Computed values

- FePdPt2O6 (Cmmm): r2SCAN+U hull distance 8 meV per atom, mass density 9.60 g/cm^3, formation energy per atom including spin-orbit coupling -0.951 eV atom⁻¹